DFT results

[ωB97X-D3(BJ)] gaseous NbF4(NHtBu)⁻, doublet, anion of: (tert-butylamido)tetrafluoroniobium: Hirshfeld charge q(Nb) = 0.76 e, minimum Hirshfeld atomic charge q(F) = -0.40 e, most positive Hirshfeld charge on a single F atom = -0.34 e, summed Hirshfeld atomic charges of the tert-butylamido ligand = -0.32 e, Hirshfeld Nα − Nβ for the Nb atom = 0.82, minimum Hirshfeld atomic spin population ρs(F) = 0.01
[ωB97X-D3(BJ)] gaseous NbF4(OiPr)⁺, doublet, cation of: tetrafluoro(isopropoxo)niobium (remark: the ion is at best metastable): Hirshfeld charge q(Nb) = 1.24 e, minimum Hirshfeld atomic charge q(F) = -0.17 e, most positive Hirshfeld charge on a single F atom = -0.15 e, Hirshfeld charge of the isopropoxy group = 0.43 e, Hirshfeld Nα − Nβ for the Nb atom = 0.01, minimum Hirshfeld atomic spin population ρs(F) = 0.00